DFT results

[r2SCAN] TlSc23Se24S24 in P1: calculated density = 4.15 g/cm³, ΔE vs. competing phases = 85 meV atom⁻¹, atomization energy per atom = 4.77 eV per atom
[r2SCAN] ZnScGaO4 in P2/m, monoclinic: magnetic moment = 0.00 μB/atom